DFT results

At the r2SCAN with HSE06 band edges level, Os in contact with AlP (001) (remark: this method failed a lab check: a barrier's change between two contacts on one III–V crystal; this method failed a lab check: a barrier's change between two nitrides or other such compounds on Si or Ge) shows an electron injection barrier of 0.590 eV and a hole injection barrier of 1.67 eV.
At the r2SCAN+rVV10 with HSE06 band edges level, hexagonal AlN (112̄0) contacted by hexagonal NiAs (101̄0) (remark: this method failed a lab check: a barrier's change between two metals on one substrate) shows an electron injection barrier of 2.54 eV and a hole injection barrier of 3.10 eV.
According to r2SCAN+rVV10 with HSE06 band edges, monoclinic ZnV₂O₆ (201) contacted by bcc W (110) (remark: this method failed a lab check: a barrier's change between two metals on one substrate) has an electron injection barrier of 0.436 eV and a hole injection barrier of 3.15 eV.
At the r2SCAN+rVV10 with HSE06 band edges level, post-perovskite CaPtO₃ (110) contacted by delafossite PtCoO₂ (0001) (remark: this method failed a lab check: a barrier's change between two metals on one substrate) shows an electron injection barrier of 2.16 eV and a hole injection barrier of 0.953 eV.
At the r2SCAN+rVV10 with HSE06 band edges level, cubic ZnS (111)A contacted by trigonal NiTe₂ (0001) (remark: this method failed a lab check: a barrier's change between two metals on one substrate) shows an electron injection barrier of 2.50 eV and a hole injection barrier of 0.903 eV.
According to r2SCAN+rVV10 with HSE06 band edges, trigonal SiO₂ (011̄1) contacted by rhombohedral NiS (112̄0) (remark: this method failed a lab check: a barrier's change between two metals on one substrate) has an electron injection barrier of 3.84 eV.
According to r2SCAN+rVV10 with HSE06 band edges, orthorhombic AlGaN₂ (010) [wurtzite (10-10)] contacted by hexagonal NbAu₂ (101̄0), fit 2 (remark: this method failed a lab check: a barrier's change between two metals on one substrate) has an electron injection barrier of 1.87 eV and a hole injection barrier of 2.52 eV.
According to r2SCAN+rVV10 with HSE06 band edges, monoclinic Ga₂O₃ (100) contacted by fcc Pt (100), fit 2 (remark: this method failed a lab check: a barrier's change between two metals on one substrate) has an electron injection barrier of 0.949 eV and a hole injection barrier of 3.22 eV. In the lab, Pt on Ga2O3 (β) shows a Schottky barrier for electrons of 1.13 eV (single crystal, blade-shaped sidewall after metal-assisted chemical etching, oxygen-deficient surface (O/Ga 1.08)).